First-principles data

With r2SCAN, we obtain for Co5Ir [Pmmn] a states at the Fermi level per eV per atom of its element (Co 3d) of 0.63 and a states at the Fermi level per eV per atom of its element (Ir 5d) of 0.48. Calculations on Mn2GeS4 [No. 62] with r2SCAN yield a Neel temperature of 118 K, a mean field temperature of 196 K, a Curie Weiss temperature of -310 K, a magnon bandwidth of 30 meV and a fastest magnon speed of 7.2 km/s. Calculations on HfZrIn [No. 107] with r2SCAN yield a mean Bader basin volume (Hf) of 21.8 Å³, a mean Bader basin volume (Zr) of 18.6 Å³ and a mean Bader basin volume (In) of 26.7 Å³. Calculations on Y2PtCu3 [No. 25] with r2SCAN yield a mean Bader charge (Y) of 1.76 e, a mean Bader charge (Pt) of -1.56 e and a mean Bader charge (Cu) of -0.65 e. With r2SCAN+rVV10 shifted to the HSE06 gap, we obtain for C18H28Cl4N4O10S2Zn [No. 2] a refractive index at long wavelengths of 1.70, an electronic permittivity of 2.90, a refractive index at 589 nm of 1.74, a birefringence at long wavelengths of 0.259, a birefringence at 589 nm of 0.291 and a Abbe number of 28. Calculations on BaTiSe2S [No. 123] with r2SCAN+rVV10 yield an interband ε2 (0.5 eV) of 3.5, an interband ε2 (0.75 eV) of 8.0, an interband ε2 (1 eV) of 11, an interband ε2 (1.25 eV) of 10, an interband ε2 (1.5 eV) of 12 and an interband ε2 (2 eV) of 22. Calculations on C22H28Cl6O9 [No. 160] with r2SCAN+rVV10 yield an electron mass (in the ab plane) of 23 m_e. With r2SCAN+rVV10, we obtain for AlPSe2S2 [P1] a mean Bader charge (Al) of 2.26 e, a mean Bader charge (P) of 1.01 e, a mean Bader charge (Se) of -0.67 e and a mean Bader charge (S) of -0.96 e. With r2SCAN, we obtain for NbIr8 [No. 139] a mean Bader basin volume (Nb) of 10.6 Å³ and a mean Bader basin volume (Ir) of 15.0 Å³. With r2SCAN, we obtain for La2MoC2 [No. 62] a formation energy of -0.23 eV per atom. With r2SCAN, we obtain for Ti2CoAg [No. 123] a net magnetic moment of 0.51 μB per atom. With r2SCAN+U, we obtain for ilmenite-type manganese metastannate a bulk over shear modulus of 2.80, a longitudinal sound speed of 6.21 km/s, a transverse sound speed of 3.06 km/s, a mean sound speed of 3.43 km/s, a Debye temperature of 445 K and a minimum lattice thermal conductivity of 1.3 W/(m K). Calculations on C4H8CdO6 [No. 14] with r2SCAN+rVV10 yield a mean Bader basin volume (Cd) of 15.0 Å³, a mean Bader basin volume (H) of 4.0 Å³, a mean Bader basin volume (C) of 6.7 Å³ and a mean Bader basin volume (O) of 17.0 Å³. With HSE06, we obtain for KNa2Ag2Br5 [No. 12] a calculated band gap of 3.60 eV. With r2SCAN, we obtain for K5CmO5 [C2/m] a calculated least direct gap of 0.69 eV. Calculations on La4ON3 [No. 221] with r2SCAN yield a reflectance (450 nm) of 18 %, a reflectance (550 nm) of 18 %, a reflectance (633 nm) of 16 % and a reflectance (650 nm) of 15 %. With r2SCAN+rVV10 shifted to the HSE06 gap, we obtain for Sr2MnZrSe5 [No. 36] a refractive index at long wavelengths of 2.70, an electronic permittivity of 7.32, a refractive index at 589 nm of 3.25, a birefringence at long wavelengths of 0.153, a birefringence at 589 nm of 0.389 and an onset of direct absorption at 1 per μm of 1.56 eV. Calculations on Ba4MgAg [P4/mmm] with r2SCAN yield a site moments (Mg) of 0.10 μB and a site moments (Ag) of 0.08 μB. With r2SCAN, we obtain for Pu3O5N [No. 15] a magnetisation of 1.10 T and a spin polarisation at Fermi level of 100 %. Calculations on Sr2Pt4AgSn3 [No. 115] with r2SCAN yield a states at the Fermi level of 0.44 per eV per atom. Calculations on Gd2GeO5 [P21/c] with r2SCAN yield a mean electron effective mass of 0.61 electron masses. With r2SCAN+rVV10, we obtain for Cs2ZrI2Br4 [No. 139] a nearest neighbours (Zr–Br) of 2.63 Å, a nearest neighbours (Zr–I) of 2.87 Å and a nearest neighbours (Cs–Br) of 3.92 Å. With r2SCAN, we obtain for 99Ru Mössbauer spectroscopy of Mg2CoRuP2 [No. 72] an isomer shift against Ru metal (Ru) of -0.41 mm/s, a quadrupole coupling (Ru) of -0.28 mm/s, a field gradient Vzz (Ru) of -3.58 ×10²¹ V/m² and a field gradient's asymmetry (Ru) of 0.69. Calculations on Ce2NBr3 [No. 88] with r2SCAN+U yield a net magnetic moment of 0.00 μB per atom.